PBE0-D3(BJ) on r2SCAN+rVV10 geometries run on a-SiCN:H with 39 at.% H (modeled as Si₃₆N₂₂C₂₈H₅₄), reaction Si-N + HF → Si-F + H-N of one molecule with one Si-N bond, one scissile bond (1.76 Å, chosen for a low TS), attacked Si center bonded to 1 H, 1 N and 2 C, leaving-group N to 3 Si at 106° and 117° to the scissile bond (remark: the glass is a bond-switching model) finished: computed gap of the cell at Γ (before the molecule comes) = 5.49 eV, computed gap of the cell at Γ (with the molecule beside it, before it reacts) = 5.54 eV, computed gap of the cell at Γ (in the product) = 5.60 eV
PBE0-D3(BJ) on r2SCAN+rVV10 geometries run on porous organosilicate glass (SiCOH) with two methyl groups to three Si (modelled as Si27C18O45H54), reaction Si-CH3 + HCl → Si-Cl + CH4 of one molecule with one Si-CH3 bond, at one 1.84 Å bond picked for a low transition state, with the attacked Si bonded to O at 1.62, O at 1.62, O at 1.63 and C at 1.84 Å, and the leaving C to 3 H and 1 Si at angles of 111°, 111° and 112° to the bond (remark: the glass is a bond-switching model) finished: computed gap of the cell at Γ (before the molecule comes) = 7.77 eV, computed gap of the cell at Γ (with the molecule beside it, before it reacts) = 7.80 eV, computed gap of the cell at Γ (at the transition state) = 6.68 eV, computed gap of the cell at Γ (in the product) = 7.78 eV
PBE0-D3(BJ) on r2SCAN+rVV10 geometries run on borophosphosilicate glass (Si₂₈B₆P₄O₇₅, B:P:Si = 3:2:14), reaction Si-O + HF → Si-F + H-O of one molecule with one Si-O bond, one bond selected for low E_TS, r = 1.6 Å, CN(attacked Si) = 4 O, CN(leaving O) = 2 Si, θ(Si–O–Si) = 138° (remark: the glass is a bond-switching model; the highest of 2 saddles) finished: computed gap of the cell at Γ (at the transition state) = 7.68 eV